compound & symmetry & case & method & remark & result & lab value \\
\hline
brookite titanium dioxide & - & under uniaxial strain of +1.5% in the [100] direction & DFT-LDA & - & hole conductivity effective mass (directional harmonic mean) 1.499 m0 & unstrained TiO2 (anatase, I41/amd): hole mass = 0.8 m_e \\
tetragonal MgNa2SnS4 & P-42m, tetragonal & cell parameters taken from MgAg2SnS4 & r2SCAN meta-GGA & doubtful: two programs disagree under PBEsol & hole conductivity effective mass (directional harmonic mean) 1.701 m0 & - \\
tetragonal ordered MgS0.5Te0.5 & I-42d, tetragonal & - & HLE17 & - & hole conductivity effective mass (directional harmonic mean) 1.116 m0 & - \\
thortveitite-type indium disilicate & - & ε_biax = -4.5% in the (010) plane, all other strains zero & AK13 & doubtful & hole conductivity effective mass (directional harmonic mean) 2.784 m0 & - \\
Mg5Zn3S8 & Pm & - & r2SCAN meta-GGA & - & hole conductivity effective mass (directional harmonic mean) 0.652 m0 & - \\
orthorhombic carbon disulfide & Cmce, orthorhombic & at p = 2 GPa & HSE06+D3 & doubtful & hole conductivity effective mass (directional harmonic mean) 0.941 m0 & - \\
C3H5N9 & P-1 & +1.5% biaxial strain in the (001) plane & r²SCAN+D3(BJ) & doubtful & hole conductivity effective mass (directional harmonic mean) 5.486 m0 & - \\
monoclinic C6H14N4O6 & P21/c, monoclinic & ε_biax = +4.5% in the (100) plane, all other strains zero & HSE06+D3 & doubtful & hole conductivity effective mass (directional harmonic mean) 8.732 m0 & - \\
tetragonal ordered BeS0.5Se0.5 & I-42d, tetragonal & -3% biaxial strain parallel to (100) & r2SCAN meta-GGA & - & hole conductivity effective mass (directional harmonic mean) 0.474 m0; E_strain 15.55 meV per atom; average in-plane normal stress (+ tensile, − compressive) -5.412 GPa & - \\
monoclinic ordered CuIn0.5Al0.5O2 & P2/m, monoclinic & -0.5% biaxial strain parallel to (100) & DFT (PBEsol) & - & hole conductivity effective mass (directional harmonic mean) 1.139 m0; E_strain 0.473 meV per atom; average in-plane normal stress (+ tensile, − compressive) -1.088 GPa & - \\
triclinic Cs2Ag2ZrSe4 & P1, triclinic & - & DFT (PBEsol) & doubtful & hole conductivity effective mass (directional harmonic mean) 0.949 m0 & - \\
orthorhombic LuGeNO2 & Imma, orthorhombic & - & DFT (PBEsol) & - & hole conductivity effective mass (directional harmonic mean) 0.684 m0 & - \\
monoclinic Mo3S4Se2 & Cm, monoclinic & -1.5% biaxial strain parallel to (001) & GFN1-xTB (tight binding) & doubtful: it relaxed to a cell whose proportions differ from the given one's by over 8% & hole conductivity effective mass (directional harmonic mean) 1.107 m0; E_strain 2.440 meV per atom; average in-plane normal stress (+ tensile, − compressive) -1.496 GPa & - \\
CsAgCdS2 & P2/c & - & r2SCAN meta-GGA & - & hole conductivity effective mass (directional harmonic mean) 1.059 m0 & - \\
rhombohedral Li2TeI6 & R-3, rhombohedral & - & rVV10 & - & hole conductivity effective mass (directional harmonic mean) 1.675 m0; Hill shear modulus 9.21 GPa; VRH Young's modulus 23.48 GPa; C11 35.21 GPa; C12 10.91 GPa & - \\
tetragonal AuHg2AlS4 & I-42m, tetragonal & - & mTASK & doubtful & hole conductivity effective mass (directional harmonic mean) 0.667 m0 & - \\
cubic Ca2ScBiO6 & Fm-3m, cubic & - & TM & - & hole conductivity effective mass (directional harmonic mean) 1.198 m0 & - \\
monoclinic C4H6N2S3 & P21/c, monoclinic & - & mBEEF & doubtful & hole conductivity effective mass (directional harmonic mean) 5.253 m0 & - \\
monoclinic Ca2BiSbO6 & C2/m, monoclinic & - & DFT (PBEsol) & doubtful & hole conductivity effective mass (directional harmonic mean) 1.278 m0 & - \\
trigonal mercuric oxide & P3221, trigonal & under uniaxial strain of -1% in the [11-20] direction & HSE06+D3 & doubtful & hole conductivity effective mass (directional harmonic mean) 1.570 m0 & - \\
triclinic C12H24N2S2 & P-1, triclinic & at p = 1.5 GPa & r²SCAN+D3(BJ) & - & hole conductivity effective mass (directional harmonic mean) 7.170 m0 & - \\
C6Al2Cl10N2S4 & P-1 & - & DFT-LDA & - & hole conductivity effective mass (directional harmonic mean) 2.334 m0 & - \\
K2LiAg3V2O8 & P-4 & +2% biaxial strain in the (001) plane, other dimensions held & DFT (PBEsol) & - & hole conductivity effective mass (directional harmonic mean) 1.571 m0; E_strain 4.870 meV per atom; average in-plane normal stress (+ tensile, − compressive) 2.901 GPa & - \\
orthorhombic Hg3BeS4 & Amm2, orthorhombic & - & r2SCAN meta-GGA & - & hole conductivity effective mass (directional harmonic mean) 0.215 m0 & - \\
cubic xenon & Im-3m, cubic & - & rVV10 & doubtful & hole conductivity effective mass (directional harmonic mean) 1.179 m0 & - \\
cotunnite hafnium oxide & - & -1.5% biaxial strain parallel to (001) & mTASK & - & hole conductivity effective mass (directional harmonic mean) 0.979 m0 & - \\
monoclinic C5H5FBrN & P21/m, monoclinic & - & rVV10 & doubtful & hole conductivity effective mass (directional harmonic mean) 2.329 m0 & - \\
orthorhombic InAl3As3Bi & Amm2, orthorhombic & - & mBJ & - & hole conductivity effective mass (directional harmonic mean) 0.199 m0 & - \\
monoclinic In6AlAs2P5 & Cm, monoclinic & - & r2SCAN meta-GGA & - & hole conductivity effective mass (directional harmonic mean) 0.178 m0 & - \\
wolframite-type gallium tantalate & P2/c, monoclinic & +1% biaxial strain parallel to (001) & SG4 & doubtful & hole conductivity effective mass (directional harmonic mean) 2.190 m0 & - \\
monoclinic ordered InSe0.5S0.5 & Cm, monoclinic & - & r²SCAN+D3(BJ) & - & hole conductivity effective mass (directional harmonic mean) 0.376 m0; Hill shear modulus 18.37 GPa; VRH Young's modulus 46.02 GPa; Voigt-Reuss-Hill Poisson ratio ν_VRH 0.252 & - \\
orthorhombic indium oxide & Cmc21, orthorhombic & - & DFT-LDA & doubtful & hole conductivity effective mass (directional harmonic mean) 2.267 m0 & - \\